Calculated properties

Task: estimate the PBE result for As2Ga2InP (P3m1) (+3% uniaxial strain along [11-20]).
Answer: average Poisson strain -0.716 %

Q: What does PBE give for GaInS3 (C2/m) (-1% biaxial strain in the (100) plane) (remark: doubtful)?
A: The directional harmonic mean hole mass ⟨1/m_h*⟩⁻¹ is 1.073 m0.